Calculations on a (11-20)-oriented surface of SnY2C [No. 166] (film thickness 7.2 Å) with DFT (LDA) (remark: doubtful) yield a work function of 2.6 eV.
Calculations on the (10-10) surface of PtNi2Al3 [P-3m1] (3.6 Å film) with DFT-PBEsol yield a work function of 4.3 eV.
With DFT-r2SCAN, we obtain for the (001) surface of Ta2NbC3 [Cmcm] (8.9 Å film) a work function of 3.5 eV.
With r2SCAN+D3(BJ)-ATM+SOC, we obtain for a (110)-oriented surface of Mo5NbTa4 [No. 123] (film thickness 6.8 Å) a work function of 4.7 eV.
With BLYP, we obtain for a (100)-oriented surface of NiPdCo2 [No. 119] (film thickness 5.4 Å) a work function of 4.3 eV.
Calculations on the (11-20) surface of CuInSn [R-3m] (4.5 Å film) with DFT-r2SCAN yield a work function of 4.2 eV.
With DFT-PBEsol, we obtain for a (11-20)-oriented surface of Sc2SbS [No. 166] (film thickness 9.5 Å) a work function of 3.8 eV.
Calculations on a (10-10)-oriented slab of MgSr5 (thickness ≈ 12 Å, indexed as {11-20} in the underlying hexagonal cell, Ca substituted for the outermost Sr) with DFT-r2SCAN yield a work function of 2.6 eV.
With r2SCAN+rVV10, we obtain for the (100) surface of Ga2Al3O8 [C2/m] (13.5 Å film) a work function of 7.1 eV.
Calculations on a (100)-oriented surface of SnZrMg [No. 129] (film thickness 10.2 Å) with DFT (LDA) yield a work function of 4.1 eV.
Calculations on a (100) film of NiAl2 (about 8 Å thick ({100} on the underlying tetragonal axes)) with DFT-HSE06 (remark: doubtful) yield a work function of 4.6 eV.
With DFT-HSE06, we obtain for a (100)-oriented surface of Np [No. 129] (film thickness 11.4 Å) a work function of 3.6 eV.